First-principles data

rev-vdW-DF2 gives Sb_ad on free-standing ML 2H-WSe₂ (remark: not checked against measurements) a formation energy in the neutral charge state (μ_Sb from bulk Sb) of 2.62 eV.